When an O atom (bonded to 1 In and 2 Ga; 3.30 Å from the defect) at an O vacancy (charge +2; the missing O was bonded to 3 In and 1 Ga; nearest metals In at 2.0 Å, Ga at 2.2 Å, In at 2.4 Å, In at 2.8 Å and Zn at 3.5 Å) in low-density amorphous InGaZnO₄ (4.75 g/cm³) is calculated with LAK on r²SCAN geometries (remark: such values missed their lab check; a learned potential made the glass), the ¹⁷O quadrupolar coupling constant C_Q is 4.19 MHz.